Simulation summary

| formula | system | functional | carbon-zirconium distance in the transition-state geometry, for the bond that forms [Å] | aluminum-fluorine distance in the transition-state geometry, for the bond that forms [Å] | interatomic Al-C distance in the activated complex (bond cleaved by the reaction) [Å] | interatomic F-Zr distance in the activated complex (bond cleaved by the reaction) [Å] | lower bound for the TS imaginary mode (magnitude) [1/cm] |
|---|---|---|---|---|---|---|---|
| β-ZrF₄(100) surface | ligand transfer F* + Al(CH3)3 → CH3* + AlF(CH3)2, which hands CH3 to a top Zr atom (originally bonded to 6 F), simulation cell with a 1.54 nm² cross-section parallel to the surface | r²SCAN+rVV10 | 2.26 | 1.76 | 2.70 | 2.16 | 73 |